{"formula": "4H-silicon carbide", "case": "Ta_{Si}, polytype 4H, cubic (k) Si site, charge state +1, N_def = 1E20 cm^-3, direction-averaged, carrier scattering of phonons omitted", "xc": "HSE06 (partly with r²SCAN force constants) + T-matrix and Boltzmann transport", "remark": "the same calculation in r2SCAN missed its lab check on dopants that give free carriers; the defect's scattering is probably a little low; from a small supercell, whose images affect the defect strongly", "κ_ph at 300 K for a 20 nm phonon-boundary scattering length [W/m-K]": 25.9, "κ_ph at 300 K for a 100 nm phonon-boundary scattering length [W/m-K]": 53.6, "κ_ph at 300 K for a 1000 nm phonon-boundary scattering length [W/m-K]": 80.4}